Simulation summary

TiRh2Al3 [P4/mmm] was studied in r²SCAN, where its electronic DOS in a window of about ±0.4 eV centered on the Fermi energy equals 0.439 states/eV per atom.
Within HSE06, ordered Sn0.25Ge0.75C2 [P3m1] is found to have an electronic DOS in a window of about ±0.4 eV centered on the Fermi energy of 0.034 states/eV per atom.
Within LDA, Pd5PtGe3 [Amm2] is found to have an electronic DOS in a window of about ±0.4 eV centered on the Fermi energy of 0.228 states/eV per atom and an enthalpy of mixing ΔH_mix from the P-62m end members Pt2Ge and Pd2Ge of -14.46 meV atom⁻¹.
Within N12, Cr6MnCoSn4 [I4mm] (remark: doubtful) is found to have an electronic DOS in a window of about ±0.4 eV centered on the Fermi energy of 1.104 states/eV per atom, a spin polarisation near the Fermi level of 10.66 %, a largest on-site spin moment of 1.267 μB and an enthalpy of mixing ΔH_mix from the P4mm end members Cr3MnSn2 and Cr3CoSn2 of -6.848 meV atom⁻¹.
Within r²SCAN, NbZrGe [P4/nmm] is found to have an electronic DOS in a window of about ±0.4 eV centered on the Fermi energy of 0.446 states/eV per atom and a maximum phonon frequency at Γ (simulation cell) of 286.5 cm⁻¹.
DyPtBi [F-43m] was studied in MS0, where its electronic DOS in a window of about ±0.4 eV centered on the Fermi energy equals 1.511 states/eV per atom, its spin polarisation near the Fermi level equals -87.71 % and its largest on-site spin moment equals 4.655 μB.
Ti2Zr3HfN6 [P-3m1] was studied in HSE12, where its electronic DOS in a window of about ±0.4 eV centered on the Fermi energy equals 0.275 states/eV per atom.
Mg2IrAl3 [P63/mmc] was studied in r²SCAN, where its electronic DOS in a window of about ±0.4 eV centered on the Fermi energy equals 0.373 states/eV per atom.
Al3WTi2 [P2/m] was studied in PBEsol, where its electronic DOS in a window of about ±0.4 eV centered on the Fermi energy equals 0.603 states/eV per atom and its maximum phonon frequency at Γ (simulation cell) equals 363.8 cm⁻¹.
Within r²SCAN, Hg3Mg3S4Se2 [P4mm] is found to have an electronic DOS in a window of about ±0.4 eV centered on the Fermi energy of 0.202 states/eV per atom.
Within PBEsol+SOC, V3Pd2 [I4/mmm] is found to have an electronic DOS in a window of about ±0.4 eV centered on the Fermi energy of 0.911 states/eV per atom.
CdZn2Fe9 [Cmmm] was studied in optB86b-vdW+SOC (remark: doubtful), where its electronic DOS in a window of about ±0.4 eV centered on the Fermi energy equals 1.056 states/eV per atom, its largest on-site spin moment equals 1.762 μB and its max. abs. orbital moment on a single atom equals 0.062 μB.
Within r²SCAN, Ni3Pd2CrP3 [Amm2] is found to have an electronic DOS in a window of about ±0.4 eV centered on the Fermi energy of 0.405 states/eV per atom, a spin polarisation near the Fermi level of -10.56 %, a maximum phonon frequency at Γ (simulation cell) of 371.5 cm⁻¹, a largest on-site spin moment of 2.440 μB and an enthalpy of mixing ΔH_mix from the P-62m end members PdNiP and CrNiP of -6.281 meV atom⁻¹.
Hf3Te2 [I4/mmm] was studied in LDA (VWN), where its electronic DOS in a window of about ±0.4 eV centered on the Fermi energy equals 0.600 states/eV per atom.
Y2La3Si2O12 [C2/m] was studied in WC, where its electronic DOS in a window of about ±0.4 eV centered on the Fermi energy equals 0.535 states/eV per atom.
Within r2SCAN+rVV10, Co2IrNi [F222] is found to have an electronic DOS in a window of about ±0.4 eV centered on the Fermi energy of 0.783 states/eV per atom, a spin polarisation near the Fermi level of -40.68 %, a largest on-site spin moment of 2.043 μB and an enthalpy of mixing ΔH_mix from the I41/amd end members IrCo and NiCo of -26.61 meV atom⁻¹.